{"formula": "first transition state in the aqueous cleavage of the Si-O bond of Si(OH)3-OAl(OH)3⁻ (a cluster model of a silicate of Al) by HF with H3O⁺", "case": "3 further explicit waters, etchant at 1 mol/L, its parts already together, associative path; at this point: Si-F forms", "xc": "ωB97M-V/SMD//B3LYP-D4", "forming-bond Si–F Wiberg index": 0.28}